Computed values

Ca2ScAg3 in P4/mmm, In-for-Ag substitution (14-fold site), 1/12 substitution
functional: hybrid DFT (HSE06)
DOS within ~0.4 eV of EF: 0.597 states/eV per atom

MnZn2N3 in Cmc21
functional: WC
remark: not the ground state
DOS within ~0.4 eV of EF: 0.302 states/eV per atom
spin polarization near EF: -8.09 %
maximum local spin moment: 1.641 μ_B

HfPtAl in P31m, neutral Pt vacancy (next to 6 Al and 3 Hf), 27-atom cell
functional: SCAN+rVV10
DOS within ~0.4 eV of EF: 0.454 states/eV per atom

2H-tantalum disulfide in P63/mmc, I-for-S substitution, 1/16 substitution
functional: optB86b-vdW
remark: doubtful: the cells may differ in a second way, such as a distortion that only some of them made, so their differences needn't come from the stated change
DOS within ~0.4 eV of EF: 0.510 states/eV per atom